compound & symmetry & method & formation energy [eV per atom] \\
\hline
Fe2ScOsO8 & Cmmm, no. 65 & r2SCAN+U & -1.91 \\